Calculated properties

| crystal | symmetry | theory | remark | result | expt. |
|---|---|---|---|---|---|
| B-type CoSi₂/Si (1/3 Al in plane 2, doping 3 × 10²⁰ cm⁻³) | - | PBEsol interface lineup with HSE06 bulk band edges including spin-orbit coupling | - | electron barrier 0.798 eV | - |
| LiAl₃Ti₂O₉ (lithium aluminum titanium oxide) | P3̄, No. 147 | DFT (r2SCAN) | - | formation energy -3.18 eV/atom | - |
| EuMgF4 | Cmc21 | DFT (r2SCAN) | - | density 5.25 g/cm³; energy above competing phases 19 meV/atom; cohesive energy 5.18 eV/atom | EuMgF4 (Cmcm): density 5.21 g/cm³ (X-ray density, X-ray powder diffraction) |
| GaSbO₄ | P2/c, No. 13 | DFT (r2SCAN) | - | formation energy -1.78 eV/atom | - |
| 4-nm-thick Sr-doped Ga₁₈In₁₈N₃₆ | - | drift-diffusion with HSE06 capture coefficients and radiative matrix elements, and fixed Auger coefficients | - | internal quantum efficiency at 1000 A/cm² 14.9 % | - |
| PbF₄ (lead fluoride) | I4₁/amd, No. 141 | optB86b-vdW | - | magnetic moment 0.00 μB/atom | - |
| ⅔ CN + ⅓ P on the C face of 3C-SiC(111) at −2.5% strain | - | LDA | counted from the hydrogen-terminated face | added surface stress -4.93 N/m | - |
| YAgS₂ (yttrium silver sulfide) | Pm, No. 6 | DFT (r2SCAN) | - | formation energy -1.52 eV/atom | - |